DFT results

Compound & System & Functional & Remark & pre-reaction coadsorption energy of both molecules, negative when bound [eV] \\
\hline
amorphous SiO2 with a surface OH concentration of 4.1 × 10¹⁴ cm⁻² & etch step (*O)SiF3 + HF(g) + NH3(g) → *OH + NH3(g) + SiF4(g) (HF breaking the last Si-O back bond, with NH3 as the proton's relay; once the site has reacted with 1 HF), initial bond lengths at one Si site: Si–F 1.56, 1.57, 1.57 Å, Si–O 1.59 Å, cell area 1.45 nm² & RPBE//r2SCAN+rVV10 & not checked against measurements; a proton is already shared or passed in the adsorbed state; one patch of a glass that a learned potential made; one site of one small amorphous model; the surface is metastable, as it has a lower form & -1.05 \\